Simulation summary

Task: estimate the rVV10+SOC result for RuFeSi (space group Cmcm, #63).
Answer: net magnetic moment 0.62 μB/atom

Task: estimate the PBEsol result for Ti₂IrO₅ (space group C2/m, #12) (remark: doubtful).
Answer: lowest optical phonon at the zone centre (negative if imaginary) -71.46 cm⁻¹

Task: estimate the vdW-DF-C09 result for Pt5TlAs (space group P4/mmm).
Answer: density of states within about 0.4 eV of the Fermi level 0.256 states/eV per atom

Task: estimate the HSE06 result for CaPd₄Bi₂ (space group P4₂/mnm, #136) (remark: doubtful: it includes the strain energy of another functional's geometry).
Answer: formation energy -0.59 eV/atom

Task: estimate the PET-OMAD-S (machine-learned potential) result for Zr₂Ta₃C₅ (space group R3̄m, #166).
Answer: shear modulus (Hill average) 164.8 GPa, Young's modulus (Hill average) 410.3 GPa, elastic constant C11 475.4 GPa, elastic constant C12 145.5 GPa, elastic constant C13 182.0 GPa and elastic constant C33 439.1 GPa

Task: estimate the BEEF-vdW result for UNI (space group P4/nmm) (remark: doubtful).
Answer: density of states within about 0.2 eV of the Fermi level 1.312 states/eV per atom and spin polarisation near the Fermi level 100 %

Q: What does HSE06 give for Ti₃VC₂N₂(010) (space group C2/m, #12) (6.0 Å film) (remark: doubtful: it includes the strain energy of another functional's geometry)?
A: The surface energy is 3.03 J/m2.

Q: What does MS-PBEl give for Sr₂ZnNAs(010) (space group P2₁/m, #11) (8.0 Å film)?
A: The ionization energy is 3.39 eV.

Task: estimate the r²SCAN result for a neutral palladium monovacancy (VPd) in kotulskite (palladium monotelluride) (space group P6₃/mmc, #194) (32-atom cell).
Answer: density of states within about 0.4 eV of the Fermi level 0.514 states/eV per atom

Task: estimate the r2SCAN+D3(BJ) result for Hf₅Zn(110) (space group P4/mmm, #123) (6.7 Å film).
Answer: surface energy 2.06 J/m2

Task: estimate the vdW-DF-cx result for NiAs-type nickel(II) selenide.
Answer: density of states within about 0.4 eV of the Fermi level 0.735 states/eV per atom

Q: What does vdW-DF3-opt1 give for a neutral tin monovacancy (VSn) in ZnSn₂ (space group Fm3̄m, #225) (24-atom cell, Sn-rich) (remark: doubtful: it includes the strain energy of another functional's geometry)?
A: The formation energy is 0.76 eV.

Task: estimate the PBEsol result for silver at the platinum position (AgPt) in YPt₂Cu (space group P4/mmm, #123) (1 in 16).
Answer: density of states within about 0.4 eV of the Fermi level 0.232 states/eV per atom

Q: What does HSE06 give for zinc at the palladium position (ZnPd) (next to 7 Ge and 1 Pd) in Pd₃Ge₄ (space group R3̄m, #166) (1 in 12)?
A: The density of states within about 0.4 eV of the Fermi level is 0.314 states/eV per atom.

Task: estimate the r²SCAN result for IrFe3Ru5 (space group Imm2) (remark: doubtful).
Answer: energy of mixing from IrRu8 and IrFe8 in the I4/mmm structure 37.56 meV/atom

Task: estimate the r²SCAN result for CaSc₄Zn₅(101) (space group P4/mmm, #123) (13.2 Å film).
Answer: work function 3.44 eV

Task: estimate the PBEsol result for TaW₄Mo₄(100) (space group I4/mmm, #139) (4.7 Å film).
Answer: density of states within about 0.2 eV of the Fermi level 1.861 states/eV per atom

Q: What does HSE12 give for a neutral strontium monovacancy (VSr) in Sr₂MnWO₆ (space group P2₁/c, #14) (40-atom cell) (remark: not the ground state)?
A: The calculated widest gap near the Fermi level is 1.136 eV, the calculated gap between filled and empty levels is 0.000 eV, the net spin moment of the cell is 18 μB and the largest spin moment on one atom is 4.340 μB.

Q: What does LDA give for In₂Al₄P₃Sb₃ (space group P3m1, #156)?
A: The elastic constant C33 is 126.2 GPa, the elastic constant C44 is 27.66 GPa, the Poisson's ratio (Hill average) is 0.283 and the Vickers hardness (empirical estimate) is 4.699 GPa.

Task: estimate the HSE06 result for TaMnFeSn(110) (space group F4̄3m, #216) (8.6 Å film).
Answer: net magnetic moment 1.33 μB/atom

Task: estimate the PBEsol result for PtPd8Sn2 (space group Immm) (remark: without LO-TO splitting).
Answer: highest zone-center phonon frequency 211 cm-1

Q: What does PBEsol give for Yb2H2BrCl (space group P4mm)?
A: The volume is 16.8 Å³/atom.

Task: estimate the PBEsol result for VPtB(100) (space group Cmcm, #63) (9.3 Å film).
Answer: density of states within about 0.2 eV of the Fermi level 0.704 states/eV per atom

Q: What does HISS give for potassium hexafluoroarsenate(010) (space group C2/m, #12) (11.5 Å film)?
A: The ionization energy is 12.29 eV.